First-principles data

r²SCAN run on PbAg2I4 [C2/m, No. 12] finished: harmonic mean of the directional hole effective masses = 1.340 m_e
LDA run on BiMgCsBr6 [P312, No. 149] finished: harmonic mean of the directional hole effective masses = 2.504 m_e
r²SCAN run on BaAsO3 [R3m, No. 160] (remark: doubtful) finished: harmonic mean of the directional hole effective masses = 2.362 m_e
r²SCAN run on RhLiSe2 [R-3m, No. 166] finished: harmonic mean of the directional hole effective masses = 2.003 m_e, median optical excitation energy = 2.632 eV
GGA-PBEsol run on K2H2S [C2/c, No. 15] (remark: doubtful: two programs disagree under PBEsol) finished: harmonic mean of the directional hole effective masses = 3.085 m_e
r²SCAN run on BiCaBaBr [R-3m, No. 166] (remark: doubtful: two programs disagree under PBEsol) finished: harmonic mean of the directional hole effective masses = 1.521 m_e
GGA-PBEsol run on Bi2Li3Cs3 [R-3m, No. 166] (remark: doubtful) finished: harmonic mean of the directional hole effective masses = 1.155 m_e
r²SCAN run on Hg2SnRb2Te4 [C2/m, No. 12] (remark: doubtful) finished: harmonic mean of the directional hole effective masses = 0.721 m_e
r²SCAN run on IrScLiSb [F-43m, No. 216] finished: harmonic mean of the directional hole effective masses = 0.299 m_e
GGA-PBEsol run on Tl2PdHgI6 [C2/m] finished: harmonic mean of the directional hole effective masses = 0.704 m_e, G_H = 5.47 GPa, VRH Young's modulus = 14.46 GPa, Hill-averaged Poisson ratio = 0.322, polycrystalline longitudinal sound velocity = 1.772 km/s
WC run on gallium tantalate [Cmmm, No. 65] finished: harmonic mean of the directional hole effective masses = 1.818 m_e
r²SCAN run on magnesium cyanamide [R-3m, No. 166], at 12 GPa finished: harmonic mean of the directional hole effective masses = 1.070 m_e
MVS run on PdKRbBr4 [Pmmm, No. 47] (remark: doubtful) finished: harmonic mean of the directional hole effective masses = 3.891 m_e
r²SCAN run on HfSr2Te4 [Pbam, No. 55] finished: harmonic mean of the directional hole effective masses = 0.395 m_e
WC run on HfSi2GeO8 [Cmmm, No. 65] finished: harmonic mean of the directional hole effective masses = 1.566 m_e
r²SCAN run on CaPbSn2Te4 [P2/m] (remark: doubtful) finished: harmonic mean of the directional hole effective masses = 0.087 m_e
GGA-PBEsol run on Bi3K3Te2SSe3 [Cm, No. 8] (remark: doubtful) finished: harmonic mean of the directional hole effective masses = 0.717 m_e
rVV10 run on Hf2Te2SeS7 [P1, No. 1] finished: harmonic mean of the directional hole effective masses = 0.221 m_e, G_H = 22.36 GPa, VRH Young's modulus = 55.32 GPa, largest normal-mode wavenumber at the simulation cell's Brillouin-zone center = 305.9 cm-1, ΔH_mix relative to HfTeSe4 (C2/m) and HfTeS4 (C2/m) = -5.808 meV atom⁻¹, Hill-averaged Poisson ratio = 0.237
LDA run on Al5P3As2 [I-4m2, No. 119] finished: harmonic mean of the directional hole effective masses = 0.320 m_e
r²SCAN run on TaBiCa2O6 [R-3, No. 148] finished: harmonic mean of the directional hole effective masses = 0.575 m_e
r²SCAN run on WTiCdO6 [P312, No. 149] finished: harmonic mean of the directional hole effective masses = 1.020 m_e
r²SCAN run on AsPO4 [Cmcm, No. 63] finished: harmonic mean of the directional hole effective masses = 0.731 m_e
r²SCAN+D3(BJ) run on SnAl2BaO6 [P-3m1, No. 164] finished: harmonic mean of the directional hole effective masses = 2.927 m_e
r²SCAN+D3(BJ) run on Ca2LaTaO6 [C2/m] finished: harmonic mean of the directional hole effective masses = 2.280 m_e
LDA run on AuScBa2O6 [Fm-3m, No. 225] finished: harmonic mean of the directional hole effective masses = 2.796 m_e
r²SCAN+D3(BJ)-ATM run on Hf2Se4IBr3 [P1, No. 1] finished: harmonic mean of the directional hole effective masses = 1.938 m_e, ΔH_mix relative to HfSe2I2 (C2/m) and HfSe2Br2 (C2/m) = 6.127 meV atom⁻¹
GGA-PBEsol run on AuPN2 [I-42d, No. 122] (remark: doubtful) finished: harmonic mean of the directional hole effective masses = 1.300 m_e
PBEsol+D3(BJ) run on RbCs2Br3F6 [C2/m, No. 12] finished: harmonic mean of the directional hole effective masses = 3.144 m_e
GGA-PBEsol run on La4Te2Se2H3F [Cm, No. 8] finished: harmonic mean of the directional hole effective masses = 1.569 m_e, G_H = 47.29 GPa, VRH Young's modulus = 117.2 GPa, largest normal-mode wavenumber at the simulation cell's Brillouin-zone center = 998.5 cm-1, ΔH_mix relative to La2TeSeH2 (P-6m2) and La2TeSeF2 (P-6m2) = 3.261 meV atom⁻¹, Hill-averaged Poisson ratio = 0.239
GGA-PBEsol run on cesium azide [R-3m, No. 166] (remark: doubtful: two programs disagree under PBEsol) finished: harmonic mean of the directional hole effective masses = 2.167 m_e, Hill-averaged Poisson ratio = 0.415
TASK run on Al3InAsSb3 [Cm, No. 8] finished: harmonic mean of the directional hole effective masses = 0.217 m_e
r²SCAN run on ThHfF8 [I-4m2, No. 119] finished: harmonic mean of the directional hole effective masses = 2.865 m_e